DFT results

Crystal  Case  Method  Remark  Result
gas-phase reaction WCl5 + Si(OH)(OSiH3)3 → W(OSi(OSiH3)3)Cl4 + HCl  second reactant: a molecular model of a lone silanol; surface modeled: silica  transition-state theory with Eckart tunneling on ωB97M-V//ωB97X-D3(BJ)  not checked against measurements; overstated, as the saddle lies below the reactants; strong spin-orbit coupling is left out  log10 of the rate constant in cm³ molecule⁻¹ s⁻¹ (100 °C, high-pressure limit) -15.0; log10 of the rate constant in cm³ molecule⁻¹ s⁻¹ (200 °C, high-pressure limit) -15.4; log10 of the rate constant in cm³ molecule⁻¹ s⁻¹ (300 °C, high-pressure limit) -15.6; log10 of the rate constant in cm³ molecule⁻¹ s⁻¹ (400 °C, high-pressure limit) -15.7
gas-phase reaction SiHCl<sub>3</sub> + CH<sub>3</sub>CH(CH<sub>3</sub>)OH → SiCl<sub>3</sub>OCH(CH<sub>3</sub>)<sub>2</sub> + H<sub>2</sub>  -  transition-state theory with Eckart tunneling on r²SCAN-D4//ωB97X-D3(BJ)  the same calculation in ωB97M-V missed its lab check on rates  log10 of the rate constant in cm³ molecule⁻¹ s⁻¹ (100 °C, high-pressure limit) -28.3; log10 of the rate constant in cm³ molecule⁻¹ s⁻¹ (200 °C, high-pressure limit) -25.7; log10 of the rate constant in cm³ molecule⁻¹ s⁻¹ (300 °C, high-pressure limit) -24.0; log10 of the rate constant in cm³ molecule⁻¹ s⁻¹ (400 °C, high-pressure limit) -22.7
the gas-phase reaction CH3CH2OH + cyclo[OSiH2OSiH2] → CH3CH2OSiH2OSiH2OH  second reactant: a molecular model of a siloxane ring of two Si; surface modeled: silica  transition-state theory with Eckart tunneling on CCSD(T)//ωB97X-D3(BJ)  not checked against measurements  log10 of the rate constant in cm³ molecule⁻¹ s⁻¹ (100 °C, high-pressure limit) -18.3; log10 of the rate constant in cm³ molecule⁻¹ s⁻¹ (200 °C, high-pressure limit) -17.5; log10 of the rate constant in cm³ molecule⁻¹ s⁻¹ (300 °C, high-pressure limit) -17.0; log10 of the rate constant in cm³ molecule⁻¹ s⁻¹ (400 °C, high-pressure limit) -16.6
gas-phase ligand exchange MoH2Cp2 + AlI3 → MoHCp2I + AlHI2  -  transition-state theory with Eckart tunneling on r²SCAN-D4//ωB97X-D3(BJ)  not checked against measurements; the pair may be trapped as a complex  log10 of the rate constant in cm³ molecule⁻¹ s⁻¹ (100 °C, high-pressure limit) -19.2; log10 of the rate constant in cm³ molecule⁻¹ s⁻¹ (200 °C, high-pressure limit) -18.6; log10 of the rate constant in cm³ molecule⁻¹ s⁻¹ (300 °C, high-pressure limit) -18.2; log10 of the rate constant in cm³ molecule⁻¹ s⁻¹ (400 °C, high-pressure limit) -17.9
gas-phase reaction Mo(MeCp)(CO)(NO) + Si(NH2)4 → MoH(NHSi(NH2)3)(MeCp)(CO)(NO)  second reactant: a molecular model of an amino group; surface modeled: silicon nitride  transition-state theory with Eckart tunneling on PW6B95-D3(BJ)//ωB97X-D3(BJ)  not checked against measurements; the pair may be trapped as a complex  log10 of the rate constant in cm³ molecule⁻¹ s⁻¹ (100 °C, high-pressure limit) -14.8; log10 of the rate constant in cm³ molecule⁻¹ s⁻¹ (200 °C, high-pressure limit) -14.9; log10 of the rate constant in cm³ molecule⁻¹ s⁻¹ (300 °C, high-pressure limit) -14.9; log10 of the rate constant in cm³ molecule⁻¹ s⁻¹ (400 °C, high-pressure limit) -14.9
the gas-phase protolysis SnCl4 + N2H4 → Sn(NH2NH)Cl3 + HCl  -  transition-state theory with Eckart tunneling on ωB97M-V//ωB97X-D3(BJ)  this method missed its lab check on rates  log10 of the rate constant in cm³ molecule⁻¹ s⁻¹ (100 °C, high-pressure limit) -21.6; log10 of the rate constant in cm³ molecule⁻¹ s⁻¹ (200 °C, high-pressure limit) -20.0; log10 of the rate constant in cm³ molecule⁻¹ s⁻¹ (300 °C, high-pressure limit) -18.9; log10 of the rate constant in cm³ molecule⁻¹ s⁻¹ (400 °C, high-pressure limit) -18.0
the gas-phase reaction Hf(CH3)2Cp2 + cyclo[OSiH2OSiH2OSiH2OSiH2] → Hf(OSiH2OSiH2OSiH2OSiH2CH3)(CH3)Cp2  second reactant: a molecular model of a siloxane ring of four Si; surface modeled: silica  transition-state theory with Eckart tunneling on r²SCAN-D4//ωB97X-D3(BJ)  not checked against measurements  log10 of the rate constant in cm³ molecule⁻¹ s⁻¹ (100 °C, high-pressure limit) -29.8; log10 of the rate constant in cm³ molecule⁻¹ s⁻¹ (200 °C, high-pressure limit) -27.3; log10 of the rate constant in cm³ molecule⁻¹ s⁻¹ (300 °C, high-pressure limit) -25.7; log10 of the rate constant in cm³ molecule⁻¹ s⁻¹ (400 °C, high-pressure limit) -24.5
protonolysis reaction MoF6 + (CH3)2NNH2 → Mo(CH3N(CH3)NH)F5 + HF in the gas phase  -  transition-state theory with Eckart tunneling on PBE0-D3(BJ)//ωB97X-D3(BJ)  the same calculation in ωB97M-V missed its lab check on rates  log10 of the rate constant in cm³ molecule⁻¹ s⁻¹ (100 °C, high-pressure limit) -19.6; log10 of the rate constant in cm³ molecule⁻¹ s⁻¹ (200 °C, high-pressure limit) -18.8; log10 of the rate constant in cm³ molecule⁻¹ s⁻¹ (300 °C, high-pressure limit) -18.2; log10 of the rate constant in cm³ molecule⁻¹ s⁻¹ (400 °C, high-pressure limit) -17.7
gas-phase oxidative addition CoCp(CO) + CH4 → CoH(CH3)Cp(CO)  -  transition-state theory with Eckart tunneling on PW6B95-D3(BJ)//ωB97X-D3(BJ)  the same calculation in ωB97M-V missed its lab check on rates; needs a change of spin, so may be far slower; may be far slower at low pressure  log10 of the rate constant in cm³ molecule⁻¹ s⁻¹ (100 °C, singlet path, high-pressure limit) -27.9; log10 of the rate constant in cm³ molecule⁻¹ s⁻¹ (200 °C, singlet path, high-pressure limit) -24.9; log10 of the rate constant in cm³ molecule⁻¹ s⁻¹ (300 °C, singlet path, high-pressure limit) -22.9; log10 of the rate constant in cm³ molecule⁻¹ s⁻¹ (400 °C, singlet path, high-pressure limit) -21.5
the gas-phase ligand exchange MoOCl3 + SiH(CH3)3 → MoH(O)Cl2 + SiCl(CH3)3  -  transition-state theory with Eckart tunneling on PBE0-D3(BJ)//ωB97X-D3(BJ)  not checked against measurements  log10 of the rate constant in cm³ molecule⁻¹ s⁻¹ (100 °C, high-pressure limit) -17.7; log10 of the rate constant in cm³ molecule⁻¹ s⁻¹ (200 °C, high-pressure limit) -17.3; log10 of the rate constant in cm³ molecule⁻¹ s⁻¹ (300 °C, high-pressure limit) -17.0; log10 of the rate constant in cm³ molecule⁻¹ s⁻¹ (400 °C, high-pressure limit) -16.7
vapor-phase ligand metathesis of MoF<sub>6</sub> with AlH(CH<sub>3</sub>)<sub>2</sub> giving MoHF<sub>5</sub> and Al(CH<sub>3</sub>)<sub>2</sub>F  -  transition-state theory with Eckart tunneling on r²SCAN-D4//ωB97X-D3(BJ)  not checked against measurements; overstated, as the saddle lies below the reactants; the pair may be trapped as a complex  log10 of the rate constant in cm³ molecule⁻¹ s⁻¹ (100 °C, high-pressure limit) -12.5; log10 of the rate constant in cm³ molecule⁻¹ s⁻¹ (200 °C, high-pressure limit) -12.8; log10 of the rate constant in cm³ molecule⁻¹ s⁻¹ (300 °C, high-pressure limit) -13.0; log10 of the rate constant in cm³ molecule⁻¹ s⁻¹ (400 °C, high-pressure limit) -13.1
formation of TaF<sub>4</sub> and SiH<sub>3</sub>F from TaF<sub>5</sub> and SiH<sub>3</sub> via gas-phase abstraction  -  transition-state theory with Eckart tunneling on CCSD(T)//ωB97X-D3(BJ)  not checked against measurements; strong spin-orbit coupling is left out; its basis overbinds saddles with such heavy atoms, so the barrier is probably too low  log10 of the rate constant in cm³ molecule⁻¹ s⁻¹ (100 °C, high-pressure limit) -16.2; log10 of the rate constant in cm³ molecule⁻¹ s⁻¹ (200 °C, high-pressure limit) -15.6; log10 of the rate constant in cm³ molecule⁻¹ s⁻¹ (300 °C, high-pressure limit) -15.2; log10 of the rate constant in cm³ molecule⁻¹ s⁻¹ (400 °C, high-pressure limit) -14.8
the gas-phase ligand exchange Mo(CH2CHCH2)Cp(CO)2 + SiH2Cl2 → MoCpCl(CO)2 + SiH2ClCH2CHCH2  -  transition-state theory with Eckart tunneling on PW6B95-D3(BJ)//ωB97X-D3(BJ)  not checked against measurements; part of the path wasn't followed, so the barrier may be higher  log10 of the rate constant in cm³ molecule⁻¹ s⁻¹ (100 °C, high-pressure limit) -36.2; log10 of the rate constant in cm³ molecule⁻¹ s⁻¹ (200 °C, high-pressure limit) -31.8; log10 of the rate constant in cm³ molecule⁻¹ s⁻¹ (300 °C, high-pressure limit) -28.9; log10 of the rate constant in cm³ molecule⁻¹ s⁻¹ (400 °C, high-pressure limit) -26.9
gas-phase reaction CoCp(CO) + Si(OH)(NH2)3 → CoH(OSi(NH2)3)Cp(CO)  second reactant: a molecular model of a silanol on nitride; surface modeled: silicon nitride  transition-state theory with Eckart tunneling on PBE0-D3(BJ)//ωB97X-D3(BJ)  not checked against measurements; needs a change of spin, so may be far slower  log10 of the rate constant in cm³ molecule⁻¹ s⁻¹ (100 °C, singlet path, high-pressure limit) -30.9; log10 of the rate constant in cm³ molecule⁻¹ s⁻¹ (200 °C, singlet path, high-pressure limit) -28.0; log10 of the rate constant in cm³ molecule⁻¹ s⁻¹ (300 °C, singlet path, high-pressure limit) -26.1; log10 of the rate constant in cm³ molecule⁻¹ s⁻¹ (400 °C, singlet path, high-pressure limit) -24.7
the gas-phase reaction HfCpCl3 + Si(NH2)(OSiH3)3 → Hf(NHSi(OSiH3)3)Cl3 + CpH  second reactant: a molecular model of an amino group on oxide; surface modeled: silicon oxynitride  transition-state theory with Eckart tunneling on r²SCAN-D4//ωB97X-D3(BJ)  not checked against measurements; another of the model's groups binds in the highest saddle, which may lie too low  log10 of the rate constant in cm³ molecule⁻¹ s⁻¹ (100 °C, high-pressure limit) -28.4; log10 of the rate constant in cm³ molecule⁻¹ s⁻¹ (200 °C, high-pressure limit) -26.4; log10 of the rate constant in cm³ molecule⁻¹ s⁻¹ (300 °C, high-pressure limit) -25.0; log10 of the rate constant in cm³ molecule⁻¹ s⁻¹ (400 °C, high-pressure limit) -24.0
the gas-phase abstraction WH2Cp2 + CH3 → WHCp2 + CH4  -  transition-state theory with Eckart tunneling on ωB97M-V//ωB97X-D3(BJ)  not checked against measurements; strong spin-orbit coupling is left out  log10 of the rate constant in cm³ molecule⁻¹ s⁻¹ (100 °C, high-pressure limit) -13.8; log10 of the rate constant in cm³ molecule⁻¹ s⁻¹ (200 °C, high-pressure limit) -13.4; log10 of the rate constant in cm³ molecule⁻¹ s⁻¹ (300 °C, high-pressure limit) -13.2; log10 of the rate constant in cm³ molecule⁻¹ s⁻¹ (400 °C, high-pressure limit) -13.0